Calculated properties

| Compound | System | Functional | Remark | Diagonal component of the surface stress tensor along the 5.12 Å cell edge (tension positive) [N/m] | Surface stress in the in-plane direction orthogonal to the 5.12 Å edge of the surface cell (positive values tensile) [N/m] | Magnitude of the surface stress f_xy (x along the 5.12 Å cell edge) [N/m] |
|---|---|---|---|---|---|---|
| a free-standing (100) film of 5 cation layers cut from brookite (Pbca) TiO2 | indexed on a 9.2 × 5.4 × 5.1 Å cell, bare | r2SCAN+rVV10 | not checked against measurements | -3.74 | -1.20 | 0.00 |